DFT results

When an O atom (bonded to 1 In, 1 Ga and 1 Zn; 3.59 Å from the defect) at interstitial H (charge -1; as H on metal; nearest metals In at 1.7 Å, In at 3.0 Å, Ga at 3.2 Å, In at 3.3 Å and Zn at 3.6 Å) in amorphous InGaZnO4 with a low mass density of 4.75 g cm⁻³ is calculated with LAK on r2SCAN geometries (remark: such values missed their lab check; a learned potential made the glass; usually not the lowest form at this charge), the quadrupole coupling C_Q of ¹⁷O is -4.64 MHz.